Simulation summary

r2SCAN+rVV10 run on LiY3SiSe6S (P6_3, no. 173) finished: mean infrared-active phonon frequency = 125 cm^-1